Computed values

- Hf3TiN4 (R-3m), C substituting for N (next to 6 Hf), 1 in 16: PBE near-Fermi-level density of states (DOS, window half-width ≈ 0.4 eV) 0.325 states/eV per atom
- Ag₃Pt (Pm-3m), (111)-oriented surface, 6.9 Å film: LDA electron work function 5.2 eV
- CsCNS (Pnma), (100)-oriented surface, 11.9 Å film: r2SCAN calculated electronic band gap 4.9 eV
- FeCo₃S₈ (R-3), Se replacing S (next to 3 Co and 1 S), 1 in 16: PBE unit-cell parameter a 7.777 Å, lattice parameter c 9.542 Å, average bond length at the dopant site (4 nearest neighbors) 2.332 Å, atomic volume change ΔΩ/Ω_0 1.303 %